First-principles data

| Compound | Space group | Case | Method | Remark | Result |
|---|---|---|---|---|---|
| NiSi2 | #225 | Ti–vacancy defect pair (Ti_i–Va_Ni), in a hole beside the vacant site | PBEsol + defect scattering theory | not checked against measurements; the real crystal may never be dilute in its defects | dilute-limit defect resistivity per at.% 20.6 μΩ cm per at.% |
| rutile TiO2 | #136 | Tc-on-Ti substitution (Tc_Ti), charge +1, spin 1, about C2 symmetry, nucleus: O with 2 Ti at 1.95 to 1.96 Å and 1 Tc at 1.99 Å, 1.99 Å from the atom with the most spin, mean of 2 alike | PBEsol on HSE06 geometries | the sign means little, as η is near 1 | ¹⁷O quadrupole coupling constant -2.51 MHz |
| ZrO2 in the antipolar Pbca structure, dual-substituted on the cation sublattice with 6.25% La and 6.25% Nb | - | clamped to the polar phase's (001) plane at -2% biaxial strain, in its own lowest orientation, one quasi-random Zr28La2Nb2O64 cell | DFT-LDA | not checked against measurements | energy difference from the polar Pca2_1 film, E − E_film(Pca2_1) -40.9 meV per formula unit |
| MoCl5⁻ + F dissociation channel of electron attachment to an isolated MoFCl5 molecule | - | - | CCSD(T)//ωB97X-D3(BJ) | not checked against measurements; some of this molecule's thresholds have a large triples correction | thermodynamic threshold (T = 0 K) -1.39 eV |
| SnO2(110) (rutile), hydroxylated, with 4.7 terminal OH/nm² and 4.7 bridging OH/nm² | - | surface O atom (bonded to H and Sn, and to Ga of the adsorbate; 0.1 Å above the adsorbate-free surface's top heavy atom; one of 2 alike) beside the adsorbed product of the step O-H* + O-GaEt2* → (O)2GaEt* + C2H6 (earlier: GaEt3 binds at O-H and loses Et as C2H6), coverage 0.78 per nm² | r2SCAN on r2SCAN+rVV10 geometries | the product may have lower forms | O Bader charge (ground state) -1.26 e; final-state partial charge on O from Bader analysis, including the charge of the core hole -0.98 e; max–min spread in initial-state O 1s chemical shifts among like atoms 0.15 eV |
| the transition state in the aqueous cleavage of the Si-H bond of Si-H at a corner of a ten-atom cage cut from silicon and capped with H, as on a (111) face (a cluster model of silicon) by acid hydrolysis with H3O⁺ | - | 3 further explicit waters, etchant at 1 mol/L, direct path with no adduct; at this point: Si-O forms, Si-H breaks and 2 H transfers | B3LYP-D4/C-PCM | - | Si–H(leaving group) distance 1.719 Å; magnitude of the imaginary frequency ν‡ 996 cm^-1; Si···O distance for the bond being formed 1.813 Å; attack angle relative to the bond to the leaving group 77 degrees |
| non-crystalline In–Ga–Zn oxide with [In]:[Ga]:[Zn] = 1:3:2 | - | O atom (bonded to 1 In and 2 Ga; 3.20 Å from the defect) at an O vacancy (charge 0; the missing O was bonded to 2 In and 2 Zn; nearest metals Zn at 1.4 Å, In at 1.8 Å, Zn at 2.3 Å, In at 3.1 Å and Zn at 3.2 Å) | r²SCAN | not checked against measurements; a learned potential made the glass; with the core hole its sign may differ | initial-state contribution to the O 1s binding energy shift from the average over O atoms in the defect-free film -0.02 eV; initial-state O 1s core-level shift (CLS) from the same atom's binding energy in the pristine structure -0.11 eV |
| aqueous Ta-O scission with OH⁻ as the etching species (TaO(OH)2-OTaO(OH)2 cluster for Ta2O5) | - | 2 further explicit waters, etchant at 1 mol/L, hydrolysis | ωB97M-V/SMD//B3LYP-D4 | this method missed its lab check; includes the metal's uptake of water; the metal may hold too few waters; forms with a further bridge, which can be much lower, were left out | ΔE_elec of the reactant complex vs. separated reactants -208.3 kJ mol⁻¹; electronic energy of the transition state relative to the separated reactants (Ta-O breaks and H transfer) -157.4 kJ/mol; relative electronic energy of the product complex (separated reactants set to zero) -150.0 kJ mol⁻¹ |
| unsupported (001) nanosheet comprising 6 cationic layers of antipolar Pbca-ZrO2 | - | indexed on a 10.1 × 5.3 × 5.1 Å cell, with 2 × (O replaced by 2 F) on each face per 53 Å² cell | r2SCAN+rVV10 | the same calculation in HSE06 missed its lab check; the k-mesh can miss a band edge | ionisation potential from the bulk valence band maximum averaged over the two faces 8.41 eV |
| amorphous AlF3 | - | ligand transfer F* + Sn(acac)2 → acac* + SnF(acac), which hands acac to a top Al atom (originally bonded to 5 F), 1.39 nm² cell | HSE06-D3(BJ)//r2SCAN+rVV10 | r2SCAN+rVV10 missed its lab check on barriers; a higher saddle may lie on the way; a lower path may exist; a more strongly bound state lies off this path; one site of one small amorphous model; the barrier may be largely the molecule's release from another site; the saddle may be that of another motion | highest overall barrier between any state and a later state, with the desorption step counted 2.37 eV |
| amorphous In-Zn-O with In:Zn = 1:1 | - | O atom (bonded to 3 In and 1 Zn; 3.73 Å from the defect) at interstitial H (charge -1; as a hydroxyl; nearest metals In at 2.5 Å, In at 2.7 Å, In at 2.8 Å, In at 2.8 Å and In at 3.1 Å) | HSE06 on r2SCAN geometries | such values missed their lab check; a learned potential made the glass; it may ionize in a larger cell; metals trap two of the electrons, and in HSE06 such forms are almost never as stable as charge +1 | ¹⁷O NMR quadrupolar coupling parameter C_Q 2.54 MHz |
| SiO2(101) (α-cristobalite, 4.9 single silanols/nm²) | - | band of the scissor of CH2 bonded to two C (mixed with the bend of CH bonded to two C and Ir; C-C stretch of CH bonded to two C and Ir; 3 modes per cell) at the reacting site after the step O-H* + Ir(MeCp)(chd) → O-Ir(chd)* + MeCpH (chd = 1,3-cyclohexadiene), 1.6 nm² cell | GGA-PBEsol | such values missed their lab check in r2SCAN+rVV10; the product may have lower forms | intensity-weighted band centre (harmonic) 1413 cm^-1 |
| oxidation by aqueous HO2⁻ of the Ge–Ge bond in germanium modeled as a GeH2(GeH3)–GeH3 cluster | - | no further explicit waters, etchant at 1 mol/L, one-step oxidation | B3LYP-D4/C-PCM | this method missed its lab check; with so few waters the barrier may be far off; ωB97M-V's barriers for Ge and SiGe are far above those from measured etch rates | free-energy increase ΔG at 25 °C between the two states identified by ωB97M-V as setting the barrier 82.4 kJ mol⁻¹ |
| α-Al2O3 | R-3c | Ca on Al's site next to F on O's site, charge +1, spin 1/2, about C1 symmetry, nucleus: F with 2 Al at 1.83 to 1.99 Å and 1 Ca at 2.10 Å, part of the defect, 5.73 Å from the atom with the most spin | HSE | - | Voronoi atomic spin population ρ 0.000 electrons |
| gaseous MoCl5(thf) | - | name: pentachloro(tetrahydrofuran)molybdenum | binary-encounter-Bethe (BEB) theory on G0W0 levels//ωB97X-D3(BJ) | not checked against measurements | k_ion (Maxwellian electrons, kBT = 2 eV) 8.1e-16 m³/s; k_ion (Maxwellian electrons, kBT = 3 eV) 7.1e-15 m³/s; k_ion (Maxwellian electrons, kBT = 5 eV) 4.8e-14 m³/s; k_ion (Maxwellian electrons, kBT = 10 eV) 2.5e-13 m³/s |
| β-Si3N4(0001) with 6.0 NH2 and 6.0 NH per nm² | - | band of the N-H stretch of weakly hydrogen-bonded NH bonded to Hf and Si (one mode per cell) at the reacting site after the step N-Hf(NH2)(NMe2)2* + NH3 → N-Hf(NH2)2(NMe2)* + HNMe2 (earlier: Hf(NMe2)4 binds at N-H and loses NMe2 as HNMe2, then NH3 replaces the grafted group's NMe2 with NH2, releasing HNMe2), 1.5 nm² cell | rev-vdW-DF2 | not checked against measurements; the product may have lower forms | surface-normal component of the infrared intensity per cell 1.8 km/mol |
| Ga:ZrO2 in the antipolar Pbca phase, 12.5 cation% Ga, with compensating V_O on 3.12% of O sites | - | clamped to the polar phase's (111) plane at 0% biaxial strain, in its own lowest orientation, one quasi-random Zr28Ga4O62 cell | r2SCAN+rVV10 | - | mean Ga charge state from Bader partitioning, positive for electron loss 2.00 e; mean Zr charge state from Bader partitioning, positive for electron loss 2.68 e; mean O charge state from Bader partitioning, positive for electron loss -1.34 e |
| the reaction SiCl4* → SiCl3* + Cl* on Si-terminated PtSi(011) (axes b < a < c) precovered with 3.8 PF3 per nm² | - | 1.58 nm² cell | RPBE//rev-vdW-DF2 | the layer has a lower arrangement that the search missed; the barrier may be too high, as the path starts above the reactants' lowest state; the surface itself rearranges; the layer rearranges into a higher form than its reference, and a lower one may exist; it binds differently on the clean surface | change in transition-state energy from the clean surface, with both energies relative to the gas 1.41 eV |
| wurtzite AlN | - | Sc–Si defect pair (Sc_Al–Si_Al), in its lowest form at each charge | DD-r2SCAN | not checked against measurements | algebraically smallest eigenvalue of Pij, the elastic dipole tensor, in the -1 charge state with EF at the valence-band edge (positive if the crystal expands) 6.1 eV; middle eigenvalue of the elastic dipole tensor, charge state -1, EF at the valence band maximum (positive for lattice expansion) 13.9 eV; largest principal elastic dipole component, q = -1, Fermi level referenced to and set at the VBM (positive sign for lattice dilation) 17.5 eV |
| reaction of 5 Ti(C6H6)2(g) with 9 SiH2I2(g) to give Ti5Si3(s), 10 C6H6(g), 6 SiHI3(g) and 6 H2(g) | - | - | CCSD(T) with measured sublimation enthalpies and rev-vdW-DF2's formation energy of the solid | - | enthalpy of reaction at 298 K -6.03 eV |
| diamond (C) | - | Mg–H defect pair (Mg_C–H_i), charge 0, spin 1/2, about Cs symmetry, nucleus: H with 1 C at 1.04 Å and 1 Mg at 1.56 Å, part of the defect, 2.41 Å from the atom with the most spin | HSE | - | ¹H Fermi contact coupling -1.57 MHz; ¹H dipolar hyperfine coupling T (A∥ = a_iso + 2T) -3.47 MHz; Voronoi atomic spin population ρ 0.012 electrons |
| reaction CpNi(NO)(g) + HI(g) → NiI(NO)(g) + C5H6(g) | - | - | transition-state theory with Eckart tunneling on PW6B95-D3(BJ)//ωB97X-D3(BJ) | the same calculation in ωB97M-V missed its lab check on rates; spin-contaminated | log10 rate constant (cm3 molecule-1 s-1, 100 °C, high-P limit) -22.3; log10 rate constant (cm3 molecule-1 s-1, 200 °C, high-P limit) -20.1; log10 rate constant (cm3 molecule-1 s-1, 300 °C, high-P limit) -18.6; log10 rate constant (cm3 molecule-1 s-1, 400 °C, high-P limit) -17.6 |
| HfZrO4 | #7 | F–H defect pair (F_O–H_i), on the O site with 1 Hf + 2 Zr neighbours at a mean 2.11 Å, net spin 1 μB at charge +1 and 0 μB at charge 0, in a metastable form at charge 0 | DD-r2SCAN | one charge is never the lowest (negative U); the host also self-traps holes; such values missed their lab check | emission FWHM at 0 K for hole capture in charge state 0 0.49 eV |
| one Zn atom on free-standing monolayer 1T-TiS2 with one S vacancy in the upper face | - | - | r2SCAN+rVV10 | not checked against measurements; assumes that the spin changes freely | activation energy for passing through the sheet from above, starting from the landing site 1.54 eV; bottom-to-top penetration barrier (Eb) from the as-landed adsorbed state 1.35 eV |